DFT results

We ran r2SCAN on Zr3NbFe4 (P4/mmm) and found that its free-carrier plasma frequency is 3.29 eV, its RMS Fermi velocity is 3.49 ×10⁵ m/s, its bulk resistivity × electron mean free path is 17.0 ×10⁻¹⁶ Ω m², its min. plasma freq. is 2.99 eV, its maximum plasma frequency is 3.43 eV and its resistivity scaling figure of merit ρλ for the best axis is 15.7 ×10⁻¹⁶ Ω m².

We ran r2SCAN on Yb3Ir3Ga8 (Immm) and found that its second-order elastic constant C11 is 182 GPa, its second-order elastic constant C12 is 56.7 GPa, its second-order elastic constant C13 is 61.6 GPa, its second-order elastic constant C22 is 146 GPa, its second-order elastic constant C23 is 66.5 GPa and its second-order elastic constant C33 is 183 GPa.

When FeNi₄Rh₄ (I4/mmm, #139) is calculated with r2SCAN, the Fe-site V_zz is -1.84 ×10²¹ V/m², the EFG asymmetry parameter η at the Fe site is 0.00, the Ni-site V_zz is -0.36 ×10²¹ V/m², the EFG asymmetry parameter η at the Ni site is 0.41, the magnitude of C_Q(Ni) is 1.39 MHz and the highest nuclear quadrupole resonance frequency of nickel is 0.716 MHz.

We ran r2SCAN on Ta6Nb5 (C2/m) and found that its reflectivity (450 nm) is 49 %, its reflectivity (550 nm) is 44 %, its reflectivity (633 nm) is 50 % and its reflectivity (650 nm) is 54 %.